First-principles data

Task: estimate the r2SCAN meta-GGA result for Cs2TeI6 (Fm-3m).
Answer: shear modulus (Hill average) 5.62 GPa, Young's modulus (Hill average) 14.29 GPa, elastic constant C11 15.67 GPa, elastic constant C12 7.76 GPa and elastic constant C44 7.12 GPa

Task: estimate the DFT (PBEsol) result for MgTe (Fm3̄m) (-0.5% [001] uniaxial strain).
Answer: onset of strong absorption (10 per μm) 2.467 eV, reflectance at 589 nm 33.21 %, refractive index at 589 nm 3.720, extinction coefficient at 589 nm 0.005, refractive index at 193 nm 1.150 and extinction coefficient at 193 nm 2.720

Task: estimate the DFT (PBEsol) result for Fe₂RuTi (P4/mmm) (in the VRuFe₂ lattice).
Answer: magnetic moment 0.63 μB per atom

Task: estimate the optB88-vdW result for ZnInGeAs3 (Cm) (+3% biaxial strain in the (001) plane).
Answer: density of states within about 0.2 eV of the Fermi level 0.049 states/eV per atom

Q: What does rev-vdW-DF2 give for MoS₄Se₂W₂ (P3̄m1)?
A: The density of states within about 0.2 eV of the Fermi level is 0.411 states/eV per atom.

Task: estimate the HSE06+D3(BJ) result for C₃H₆N₈ (P1̄) ((001) in-plane biaxial strain of +1%).
Answer: electron effective mass 3.94 electron masses

Task: estimate the DFT (PBEsol) result for Ge₆Ni₆Zr (P6/mmm).
Answer: density 8.561 g/cm³, mean distance to the nearest neighbour 2.444 Å, lattice constant a 5.045 Å, lattice constant c 7.738 Å and mean distance from the Zr site to its 20 nearest neighbours 3.043 Å

Task: estimate the r2SCAN meta-GGA result for Mg2AgAlSe4 (I-42m).
Answer: bulk modulus 54 GPa

Q: What does DFT (PBEsol) give for In₃Mg₂Sc (Cmmm) (in the Mg₂YIn₃ lattice)?
A: The density of states within about 0.2 eV of the Fermi level is 0.487 states/eV per atom.

Q: What does DFT (PBEsol) give for Al₃C₂Hf₂Ti (P3m1)?
A: The formation energy is -0.08 eV per atom.

Task: estimate the DFT (PBEsol) result for Mn2Ge (P63/mmc) (-3% uniaxial strain along [0001]).
Answer: volume 11.9 Å³ per atom

Task: estimate the r2SCAN meta-GGA result for CoTi₄Zr (P4/mmm).
Answer: magnetic moment 0.06 μB per atom

Q: What does PBEsol+DMFT give for NaSr2Fe2N3 (C2/c) (-3% uniaxial strain along [100])?
A: The largest lasting moment of a d shell in the paramagnet is 2.451 μB and the largest instantaneous moment of a d shell is 2.750 μB.

Task: estimate the DFT (PBEsol) result for AsP₃Pd₂Sr (Imm2) ((010) in-plane biaxial strain of -0.8%).
Answer: density of states within about 0.2 eV of the Fermi level 0.183 states/eV per atom, energy relative to the unstrained cell 1.432 meV/atom and mean in-plane stress, positive in tension -1.532 GPa

Q: What does r2SCAN meta-GGA give for NaCl-type NpTe?
A: The density of states within about 0.2 eV of the Fermi level is 2.470 states/eV per atom, the mean Fermi velocity is 1.128 10⁵ m/s, the spin polarisation near the Fermi level is 84.89 % and the largest spin moment on one atom is 4.229 μB.

Task: estimate the HSE06 hybrid DFT result for BaIrO₂ (Cmcm) ((010) in-plane biaxial strain of -1%).
Answer: density of states within about 0.2 eV of the Fermi level 0.345 states/eV per atom, energy relative to the unstrained cell 1.935 meV/atom and mean in-plane stress, positive in tension -1.876 GPa

Experiment gives unstrained S (orthorhombic, Fddd) a band gap of 2.6 eV.
Task: estimate the rev-vdW-DF2 result for S (C2/c) ((100) in-plane biaxial strain of -1.5%).
Answer: calculated band gap 1.83 eV

Task: estimate the r2SCAN meta-GGA result for Cu₂HgSeSiTe₃ (Cm).
Answer: volume 26.6 Å³ per atom

Task: estimate the r2SCAN meta-GGA result for Ca₃Fe₂NbS₉ (P3̄m1) (in the Sr₃NbFe₂S₉ lattice).
Answer: magnetic moment 0.56 μB per atom

Q: What does HSE06 hybrid DFT give for FePdPt₂ (Imm2) (in the Pt₂FeCo lattice)?
A: The magnetic moment is 1.10 μB per atom.

Task: estimate the mBEEF result for Ba₄BiITe₂ (I4/mmm).
Answer: calculated smallest direct gap 1.119 eV

Task: estimate the HSE06+D3(BJ) result for C₄H₁₀Se (P2₁) (under 3 GPa).
Answer: electron effective mass 0.89 electron masses

Task: estimate the OFR2 result for Pd5AuAgIn5 (Cm).
Answer: density of states within about 0.4 eV of the Fermi level 0.383 states/eV per atom

Q: What does GFN1-xTB (tight binding) give for As₆Ga₄In₃Sb (Cm) ((001) in-plane biaxial strain of +2%)?
A: The energy relative to the unstrained cell is 6.113 meV/atom and the mean in-plane stress, positive in tension is 1.942 GPa.

Task: estimate the DFT (PBEsol) result for CSe₂ (Pbcn) (under 2 GPa).
Answer: calculated band gap 1.57 eV

Q: What does r2SCAN meta-GGA give for BCCu₂In₂Rh₄ (I4/mmm)?
A: The formation energy is -0.18 eV per atom.

Q: What does DFT-LDA give for As₃Pd₄Sr₂ (I4̄m2)?
A: The calculated band gap is 0.00 eV.

Task: estimate the PET-OMat-S (machine-learned potential) result for Al₄Fe₅Mn (P4/mmm).
Answer: bulk modulus 173 GPa

Task: estimate the rev-vdW-DF2 result for CrO₂S₃Sb₂ (I4/mmm) (magnetic ordering: ferromagnetic).
Answer: magnetic moment 0.34 μB per atom

Task: estimate the PBEsol+DMFT result for CuLu₂O₄ (I4/mmm) (in the La₂CuO₄ lattice).
Answer: largest lasting moment of a d shell in the paramagnet 0.233 μB, largest instantaneous moment of a d shell 0.787 μB and mass enhancement of the quasiparticles 1.952

Q: What does r2SCAN meta-GGA give for Cu2GaAlSe4 (Ama2)?
A: The formation energy is -0.62 eV per atom.

Task: estimate the DFT (PBEsol) result for C₃In₃Ti (P6₃/mmc) (in the ScIn₃C₃ lattice).
Answer: transverse speed of sound in a polycrystal 2.180 km/s and elastic Debye temperature 295.4 K